missing oxygen atom in amorphous In-Ga-Zn oxide with In, Ga and Zn in the atomic ratio 4:1:1, number of atoms: 174, sample index: 3 by HISS + transition-state theory with r2SCAN prefactors (remark: a learned potential made the glass; not checked against measurements) -> Arrhenius Ea of defect diffusivity D, charge +2, 100–400 °C 0.98 eV, log10 of the diffusion prefactor in cm²/s (charge +2, 100 to 400 °C) -1.6
the gas-phase dissociative electron attachment e⁻ + FeCl2 → FeCl⁻ + Cl by B2GP-PLYP-D3(BJ)//ωB97X-D3(BJ) (remark: not checked against measurements) -> 0 K thermochemical threshold energy 3.12 eV
amorphous HfO2 surface with an OH density of 6.7 nm⁻², reaction O-H* + Ru(tmm)(CO)3 → O-Ru(CO)3(tmm·H)* (Ru(tmm)(CO)3 = tricarbonyl(trimethylenemethane)ruthenium) at a full inhibitor layer of (dimethylamino)trimethylsilane (bound by SiMe3(NMe2) + H* → SiC3H9* + C2H7N; 2.5 per nm²), less one molecule per cell,, 1.19 nm² supercell, gas pressure 10 Pa by transition-state theory on optB88-vdW//r2SCAN+rVV10 (remark: not checked against measurements; one patch of a glass that a learned potential made; with estimated vibrations) -> log10[k(250 °C)/s⁻¹] for the adsorbed precursor state reacting -5.6
amorphous In-Ga-Zn oxide (In:Ga:Zn = 5:1:3), In atom (neighbours O at 2.05, 2.16, 2.18, 2.29 and 2.38 Å; nearest metal Zn at 3.13 Å; 2.13 Å from the defect) at an O vacancy (charge +1; the missing O was bonded to 4 In; nearest metals In at 1.9 Å, In at 2.1 Å, In at 2.1 Å, In at 2.5 Å and Zn at 3.2 Å) by r²SCAN (remark: not checked against measurements; a learned potential made the glass; the structure isn't a minimum in HSE06; it may ionize in a larger cell; this method's Ga and In couplings were 30 to 70% too small in two measured radicals; the isotropic part lacks core polarization; this form is never the stable one in HSE06) -> a_iso(¹¹⁵In) 941 MHz, ¹¹⁵In hyperfine coupling tensor principal component (smallest in magnitude) 916 MHz, A_mid(¹¹⁵In) (hyperfine principal value of intermediate magnitude) 917 MHz, principal hyperfine parameter Aii of ¹¹⁵In (largest in magnitude) 989 MHz
one Nb atom on free-standing monolayer 1H-TaS2 with two S vacancies, one in each face and as close as they can be by RPBE on rev-vdW-DF2 geometries (remark: not checked against measurements) -> cross-layer diffusion barrier starting at the landing site 2.81 eV
beta-Si3N4 (P63/m), Ti-H pair (Ti_Si–H_i), charge +1, C1 symmetry, local vibrational mode: the 2nd highest of 4, a bend or wag of H across its bond to N by PBEsol at r2SCAN's lattice -> harmonic frequency 1340 cm^-1
the reaction NH* + O* → OH* + N* on Ni(111) by optB88-vdW//rev-vdW-DF2 (remark: not checked against measurements) -> energy change of the surface reaction, each species adsorbed on its own 0.51 eV
gas-phase reaction Si(NMe2)3(NEtMe) → Si(NMe2)3 + NEtMe by PBE0-D3(BJ) -> reactant Si-N distance to the leaving group 1.720 Å, total Wiberg-Mayer bond order to the leaving ligand 0.81, compliance-based force constant of the bond that breaks 414 N/m, q_Bader(leaving ligand) in the reactant -0.79 e, electronic dissociation energy with fragments kept at their geometries in the reactant 421 kJ mol⁻¹